Calculated properties

DFT-PBEsol gives Sc₄In₂GaAlN₈ in Cm, #8 (+4.5% axial strain in the [010] direction) (remark: doubtful) a mh* (harmonic average over directions) of 0.585 m0.
mBJ gives Ba₂PbSn₃O₉ in P4/mmm, #123 (pressure: 7.5 GPa) (remark: doubtful) a mh* (harmonic average over directions) of 2.093 m0.